crystal  space group  functional  remark  result
Rh2O3(II)-type In2O3  -  DFT-r2SCAN  -  linear strain along a (%) per 1% increase in volume 0.37; percent change in lattice parameter b per 1% change in volume 0.30; percentage change in lattice constant c for a volume change of 1% 0.33
LaCN2F  Cmcm, orthorhombic  DFT-r2SCAN  -  linear strain along a (%) per 1% increase in volume 0.21; percent change in lattice parameter b per 1% change in volume 0.36; percentage change in lattice constant c for a volume change of 1% 0.43
D022 Pd3Ta  -  DFT-r2SCAN  -  linear strain along a (%) per 1% increase in volume 0.34; percentage change in lattice constant c for a volume change of 1% 0.33
GaInAg2S4  I-4, tetragonal  DFT-r2SCAN  -  linear strain along a (%) per 1% increase in volume 0.30; percentage change in lattice constant c for a volume change of 1% 0.40
Sn5S6  C2/m, monoclinic  r2SCAN+rVV10  -  linear strain along a (%) per 1% increase in volume 0.40; percent change in lattice parameter b per 1% change in volume 0.20; percentage change in lattice constant c for a volume change of 1% 0.34
Ru3LaB2  P6/mmm, hexagonal  DFT-r2SCAN  -  linear strain along a (%) per 1% increase in volume 0.32; percentage change in lattice constant c for a volume change of 1% 0.36
Cd3MgTe4  Amm2, orthorhombic  r2SCAN+rVV10  -  linear strain along a (%) per 1% increase in volume 0.33; percent change in lattice parameter b per 1% change in volume 0.34; percentage change in lattice constant c for a volume change of 1% 0.33
GaSrAs  Pnma, orthorhombic  r2SCAN+rVV10  -  linear strain along a (%) per 1% increase in volume 0.40; percent change in lattice parameter b per 1% change in volume 0.29; percentage change in lattice constant c for a volume change of 1% 0.31
Hf5Te4  I4/m, tetragonal  DFT-r2SCAN  -  linear strain along a (%) per 1% increase in volume 0.33; percentage change in lattice constant c for a volume change of 1% 0.34
Pb3O4  Pbam, orthorhombic  DFT-r2SCAN  -  linear strain along a (%) per 1% increase in volume 0.62; percent change in lattice parameter b per 1% change in volume 0.24; percentage change in lattice constant c for a volume change of 1% 0.14
IrNi8  I4/mmm, tetragonal  DFT-r2SCAN  -  linear strain along a (%) per 1% increase in volume 0.34; percentage change in lattice constant c for a volume change of 1% 0.33
In2SnSe  I-42d  r2SCAN+rVV10  -  linear strain along a (%) per 1% increase in volume 0.35; percentage change in lattice constant c for a volume change of 1% 0.30
Al3Hf2C4  P63/mmc, hexagonal  DFT-r2SCAN  -  linear strain along a (%) per 1% increase in volume 0.30; percentage change in lattice constant c for a volume change of 1% 0.40
AuHf  P4/nmm, tetragonal  DFT-r2SCAN  -  linear strain along a (%) per 1% increase in volume 0.34; percentage change in lattice constant c for a volume change of 1% 0.33
Al7Au3Ca  R-3c, rhombohedral  DFT-r2SCAN  -  linear strain along a (%) per 1% increase in volume 0.38; percentage change in lattice constant c for a volume change of 1% 0.24
CoFeAs  P-62m, hexagonal  DFT-r2SCAN  In frozen waves, with the same functional and other k-points, the mode nearest to the one at 20 cm⁻¹ lies at 40, so that frequency is doubtful  linear strain along a (%) per 1% increase in volume 0.33; percentage change in lattice constant c for a volume change of 1% 0.34
HgMgS2  R3m, rhombohedral  DFT-r2SCAN  -  linear strain along a (%) per 1% increase in volume 0.33; percentage change in lattice constant c for a volume change of 1% 0.35
Ta2Y3N6  I4/mmm, tetragonal  DFT-r2SCAN  -  linear strain along a (%) per 1% increase in volume 0.31; percentage change in lattice constant c for a volume change of 1% 0.39
Ti3Ba4O10  I4/mmm, tetragonal  DFT-r2SCAN  -  linear strain along a (%) per 1% increase in volume 0.29; percentage change in lattice constant c for a volume change of 1% 0.41
BaMgGe  P4/nmm  DFT-r2SCAN  -  linear strain along a (%) per 1% increase in volume 0.28; percentage change in lattice constant c for a volume change of 1% 0.44
delta′-SrSiO3  -  DFT-r2SCAN  -  linear strain along a (%) per 1% increase in volume 0.28; percent change in lattice parameter b per 1% change in volume 0.39; percentage change in lattice constant c for a volume change of 1% 0.25
Cu2InAlTe4  I-42m  r2SCAN+rVV10  -  linear strain along a (%) per 1% increase in volume 0.34; percentage change in lattice constant c for a volume change of 1% 0.32
InBi3O7  C2221, orthorhombic  DFT-r2SCAN  -  linear strain along a (%) per 1% increase in volume 0.26; percent change in lattice parameter b per 1% change in volume 0.39; percentage change in lattice constant c for a volume change of 1% 0.35
ZrBa2Se2S2  I4/mmm, tetragonal  r2SCAN+rVV10  -  linear strain along a (%) per 1% increase in volume 0.30; percentage change in lattice constant c for a volume change of 1% 0.39
IrO2  P42/mnm, tetragonal  DFT-r2SCAN  -  linear strain along a (%) per 1% increase in volume 0.41; percentage change in lattice constant c for a volume change of 1% 0.17
Fe2BaSe4  I4/m, tetragonal  DFT-r2SCAN  -  linear strain along a (%) per 1% increase in volume 0.34; percentage change in lattice constant c for a volume change of 1% 0.32
AlNaGe  P4/nmm, tetragonal  DFT-r2SCAN  In frozen waves, with the same functional and other k-points, the mode nearest to the one at 65 cm⁻¹ lies at 75, so that frequency is doubtful  linear strain along a (%) per 1% increase in volume 0.27; percentage change in lattice constant c for a volume change of 1% 0.47
Hf3GeO8  I-42m, tetragonal  DFT-r2SCAN  -  linear strain along a (%) per 1% increase in volume 0.27; percentage change in lattice constant c for a volume change of 1% 0.45
TaAs  I41md, tetragonal  DFT-r2SCAN  -  linear strain along a (%) per 1% increase in volume 0.28; percentage change in lattice constant c for a volume change of 1% 0.44
stannite CdCu2GeSe4  I-42m, tetragonal  DFT-r2SCAN  -  linear strain along a (%) per 1% increase in volume 0.30; percentage change in lattice constant c for a volume change of 1% 0.40
YFeF5  C2/c  r2SCAN+U  -  linear strain along a (%) per 1% increase in volume 0.31; percent change in lattice parameter b per 1% change in volume 0.40; percentage change in lattice constant c for a volume change of 1% 0.34
MoNi4  I4/m  DFT-r2SCAN  -  linear strain along a (%) per 1% increase in volume 0.34; percentage change in lattice constant c for a volume change of 1% 0.31